DFT results

r²SCAN predicts that the (10-3) surface of zinc iridium sulfide ZnIr<sub>2</sub>S<sub>4</sub> (C2/m, no. 12) has a surface energy of 0.60 J/m².

r2SCAN+rVV10 predicts that wurtzite CdSe (P6<sub>3</sub>mc, no. 186) has a formation energy of -0.73 eV per atom. As measured, it has a formation enthalpy of -136 kJ/mol (hexagonal).

r²SCAN gives In3(PO4)2 (I-43d) a formation energy of -2.09 eV per atom.

r2SCAN+rVV10 predicts that ordered Sn<sub>0.0625</sub>Ge<sub>0.25</sub>Si<sub>0.6875</sub> (F-43m, no. 216) has a volume of 21.4 Å³ per atom.

HSE06 gives In<sub>2</sub>Cd<sub>29</sub>Se<sub>24</sub>S<sub>8</sub> (P-42m, no. 111) a theoretical band gap of 1.65 eV.

the Bethe-Salpeter equation (on r2SCAN's bands) gives CrAl<sub>2</sub>Bi<sub>8</sub>Si<sub>9</sub>O<sub>36</sub> (Pm, no. 6) (gap: G0W0) a binding energy of the lowest singlet exciton by the Bethe-Salpeter equation of 0.976 eV and a height of the lowest singlet exciton above the lowest triplet of 416.3 meV.

HSE06 predicts that CaBiAlTiO6 (R3) has a theoretical band gap of 4.29 eV.

HSE06 gives the palladium titanium vanadium oxide PdTi<sub>16</sub>V<sub>7</sub>O<sub>40</sub> (P-1, no. 2) a density of 4.54 g/cm³ and an energy above competing phases of 67 meV/atom.

r²SCAN gives Ge<sub>3</sub>B<sub>7</sub>As<sub>3</sub>N<sub>7</sub> (P-3, no. 147) a volume of 14.5 Å³ per atom.

r²SCAN gives NiCuAl3 (P3m1) a density of 4.82 g/cm³, an energy above competing phases of -10 meV/atom, a cohesive energy of 4.32 eV/atom and a states at Fermi level of 0.19 per eV per atom.

r²SCAN gives the yttrium platinum antimonide YPt<sub>5</sub>Sb (R-3, no. 148) a density of 15.42 g/cm³, a cohesive energy of 5.72 eV/atom and a states at Fermi level of 0.42 per eV per atom.

r2SCAN+rVV10 predicts that the (010) surface of Nb3I7 (Cmce) has an ionization potential of 5.29 eV.

HSE06 gives GdBi<sub>15</sub>O<sub>40</sub>S<sub>8</sub> (P1, no. 1) a theoretical band gap of 3.79 eV.

band alignment (HSE06, as a correction to r2SCAN) gives the (010) surface of Ca2DyTaO6 (Pc) (against: GaAs) (remark: 4f levels left out) a barrier for electrons from GaAs by HSE06 of 2.87 eV, a barrier for holes from GaAs by HSE06 of 1.89 eV and a limiting barrier from GaAs by HSE06 at the most stable face of 1.89 eV.

r2SCAN+rVV10, against HSE06's band edges gives the point defect Ni<sub>i</sub> in Sb<sub>2</sub>O<sub>3</sub> (Pnma, no. 62) a defect's donor level, below the conduction-band bottom of 1.33 eV, a defect's acceptor level, above the valence-band top of 3.03 eV and a defect's deepest level, from the nearer band edge of 1.80 eV.

r2SCAN+U gives the iron gold oxide FeAuO<sub>3</sub> (Pnma, no. 62) (element: O, face: (1 0 1)) an energy of a vacancy of O in a face of 0.37 eV.

r²SCAN predicts that the (111) surface of titanium nickel gallium germanide Ti<sub>4</sub>NiGa<sub>10</sub>Ge (I4/mmm, no. 139) (spin polarization neglected) has a surface energy of 0.82 J/m².

r2SCANh gives CaMn2O4 (Fddd) a theoretical least direct gap of 3.05 eV, a density of 4.35 g/cm³ and an energy above competing phases of 47 meV/atom. Experimentally, CaMn2O4 (marokite, Pbcm) has a density of 4.64 g/cm³ (single crystal).

r2SCAN+U gives the lithium chromium titanium oxide LiCrTiO<sub>4</sub> (P4<sub>1</sub>22, no. 91) a largest atomic moment of 2.40 μB, a magnetisation of 0.00 T and a lead of parallel spins over the best other order of -22 meV per magnetic atom.

HSE06 predicts that InZn<sub>7</sub>Mg<sub>2</sub>SbTeO<sub>16</sub> (C222<sub>1</sub>, no. 20) has a net magnetic moment of 0.00 μB per atom.

r2SCAN+rVV10 predicts that BaAg2SiSe4 (P3121) has a bulk modulus of 43 GPa.

r²SCAN predicts that the terbium molybdenum silicide TbMoSi (Pmmn, no. 59) has a volume of 19.5 Å³ per atom.

QSGW gives Al2SiS2 (P-3m1) a theoretical band gap of 1.85 eV.

r2SCAN+rVV10 predicts that Na2Sr4Be5Si5 (R3m) has a formation energy of -0.23 eV per atom.